DFT results

compound	space group	method	remark	net magnetization [μ_B/atom]
monoclinic ordered Ba0.5Sr1.5ErNbO6	Cm	r2SCAN+rVV10	4f moments left out	0.00
tetragonal Ag2CdGeO4	I-4	r²SCAN	-	0.00